Computed values

At the PBE0-D3(BJ) on a saddle from the learned potential OrbMol-v2 level, the gas-phase oxidative addition NbHCp2 + HI → NbH2Cp2I (remark: not checked against measurements; DFT didn't confirm this saddle) shows a relative electronic energy of the TS, triplet path, referenced to infinitely separated reactants of 103.2 kJ/mol. According to ωB97M-V/SMD//B3LYP-D4, the wet-etch step cleaving the Ge-H bond of Ge(SiH₃)₃-H (SiGe cluster model) with OH⁻ and N(CH₃)₄⁺ in water (3 additional explicit water molecules, 1 M preassociated etchant, direct pathway without adduct formation) (remark: this method missed its lab check; in ωB97M-V/SMD it lies below a neighboring minimum, so is no barrier from that side) has a relative free energy of the second transition structure (H transfer) at 25 °C, with the sum of the isolated reactants set to zero of 112.6 kJ/mol.